crystal  space group  case  method  DOS near E_F (about ±0.4 eV) [states/eV per atom]
ordered Sn₀.₅Ge₀.₅  #156  neutral Sn-site vacancy (site 1 of 3), 24-atom cell  r²SCAN  0.221